RuCoBa2O6 (I4/mmm, #139) by r²SCAN+U → average volume per atom 13.0 Å3/atom
K2SiSe3 (C2/m, #12) by r2SCAN → average volume per atom 31.2 Å3/atom
PaCsSe3 (Pm-3m, #221) by r²SCAN+rVV10 → average volume per atom 33.2 Å3/atom
K2PdF4 (I4/mmm) by r2SCAN → average volume per atom 17.1 Å3/atom
Bi2PbMg5 (R-3m, #166) by r2SCAN → average volume per atom 27.5 Å3/atom
NiMnCl4 (P21212) by r²SCAN+U+rVV10 → average volume per atom 20.4 Å3/atom
VTa4Si3 (I4/mcm, #140) by PBE → average volume per atom 15.4 Å3/atom
BiCaF7 (P2_12_12, #18) by r2SCAN → average volume per atom 15.0 Å3/atom